Computed values

wurtzite GaN, S-Mn pair (S_N–Mn_Ga), μ_tot(q = +1) = 4 μB, μ_tot(q = 0) = 5 μB, q = +1 in a metastable atomic configuration by HSE06 hybrid DFT → (+/0) level relative to the valence band maximum 1.17 eV, (+/0) level's depth below the conduction band minimum 2.04 eV
beta-Si3N4, C-C pair (C_N–C_N), global-minimum configuration found for each charge state by r2SCAN meta-GGA (remark: the pair may not be bound; its two charges lie on unlike sites or axes; not checked against measurements) → (0/2-) level relative to the valence band maximum 2.66 eV, pressure coefficient of the energy separation from the VBM up to the (0/-2) level 11 meV/GPa, pressure coefficient of the depth of the (0/-2) charge transition level below the conduction band edge 3 meV/GPa